Q: What does r²SCAN give for the Sc-Ni-Pd compound Sc6Ni2Pd (space group Immm)?
A: The B_0 is 85 GPa.

Task: estimate the r²SCAN result for the cadmium zinc telluride Cd2ZnTe3 (space group Cc).
Answer: B_0 43 GPa

Q: What does r²SCAN give for Ce4Ge5Si2 (space group P2/m)?
A: The B_0 is 75 GPa.

Q: What does r2SCAN+U give for Sr2FeAl3O8 (space group P21)?
A: The B_0 is 77 GPa.

Q: What does r²SCAN give for Ge2O10Zn4 (space group Imm2)?
A: The B_0 is 92 GPa.

Q: What does r²SCAN give for the Sc-Mg-Ti compound Sc2Mg2Ti (space group I4/mmm)?
A: The B_0 is 53 GPa.

Task: estimate the r2SCAN+U+rVV10 result for burnt lime (CaO).
Answer: B_0 120 GPa
As measured, CaO (Fm-3m) has a bulk modulus of 112.5 GPa (adiabatic).

Q: What does r²SCAN give for the yttrium manganese tin germanide YMn6Sn4Ge2 (space group P6/mmm)?
A: The B_0 is 66 GPa.